hexagonal GaN, substitutional oxygen impurity at the nitrogen site paired with a substitutional iron impurity at the gallium site, charge +1, spin 5/2, about Cs symmetry, nucleus: Ga with 4 N at 1.94 to 1.95 Å, 3.2 Å from the atom with the most spin by DD-PBE0 on HSE06 geometries (remark: the isotropic part lacks core polarization) => isotropic hyperfine parameter a(⁶⁹Ga) 6.34 MHz, b(⁶⁹Ga) (axial hf term, A∥ = a + 2b) 1.38 MHz